First-principles data

MgCd2ZnS4 in R3m, (11-20) surface, 8.0 Å film | DFT-HSE06 | surface energy γ 0.4 J/m^2
SrTaIr in P4/nmm, (100) surface, 6.8 Å film | DFT-PBEsol | surface energy γ 1.5 J/m^2